Calculations on a Ge atom (bonded to 4 Cl, and to Si of the surface) of intact adsorbed GeCl4 on clean NiSi(010) (Pnma setting, b the shortest axis) (areal coverage of 0.89 per square nanometer) with PBEsol ΔSCF on r2SCAN+rVV10 geometries (remark: not checked against measurements; the thin slab distorts; the surface is metastable, as it has a lower form; partly dissociated, with a bond stretched by over 18%; a 3p hole stands in for the 3d one; at best metastable, as a reacted form is lower) yield a core-level Ge 3d5/2 binding-energy shift (relative to Ge bonded to 4 Cl in gaseous GeCl4, after adding the adsorbate-free surface's work function) of -4.14 eV.